With r2SCAN, we obtain for HgS2O7 in P-1 a net moment of 0.00 μB/atom.
With r2SCAN, we obtain for Ca1 Li9 Mg3 in #12 a net moment of 0.00 μB/atom.
Calculations on Ca1 Ga1 Ir1 in #62 with r2SCAN yield a net moment of 0.00 μB/atom.
With r2SCAN, we obtain for La2Ni4AgGe3 in P-4m2 a net moment of 0.00 μB/atom.
With r2SCAN, we obtain for B2 Ca1 O1 Rh2 in #139 a net moment of 0.00 μB/atom.
Calculations on Al2 Se6 Zn3 in #5 with HSE06 yield a net moment of 0.00 μB/atom.
With r2SCAN, we obtain for C1 N1 Zr2 in #166 a net moment of 0.00 μB/atom.
With HSE06, we obtain for B2 Cl1 O4 Pr1 in #2 (remark: 4f moments left out) a net moment of 0.00 μB/atom.
Calculations on SC16 gallium arsenide in #205 with r2SCAN+rVV10 yield a net moment of 0.00 μB/atom.
Calculations on Cu1 Rb2 S4 Ta1 in #70 with r2SCAN yield a net moment of 0.00 μB/atom.
With r2SCANh, we obtain for B1 Cu16 Ga15 S16 Te16 in #1 a net moment of 0.00 μB/atom.
With r2SCAN, we obtain for Cu1 Ge2 La1 Li1 in #119 a net moment of 0.00 μB/atom.
With r2SCAN, we obtain for Pd2 Sc7 Te2 in #44 (remark: the magnetic order is undecided) a net moment of 0.07 μB/atom.
Calculations on C3 N6 Pr2 in #12 with r2SCAN (remark: 4f moments left out) yield a net moment of 0.00 μB/atom.
With HSEsol, we obtain for Ag7 Al8 Mg16 Na1 Te32 in #121 a net moment of 0.00 μB/atom.
Calculations on C1 Ru2 Si1 Y1 in #63 with r2SCAN yield a net moment of 0.00 μB/atom.